Simulation summary

[DFT (r2SCAN)] Sr3(BO3)P (P63/mmc), (10-12) surface: surface formation energy = 0.9 J/m^2
[r²SCAN+rVV10] orthorhombic zinc tin nitride (Pna2₁): mean atomic volume = 13 A^3/atom
[r²SCAN+rVV10] Na₂GaH₅ (I4₁/amd): average H₂ desorption energy for complete release = 0.51 eV per molecule
[the RPA on formation and cohesion (on r²SCAN's orbitals)] HfZrO₄ (hafnium zirconate) (P2₁): RPA cohesive energy = 7.40 eV per atom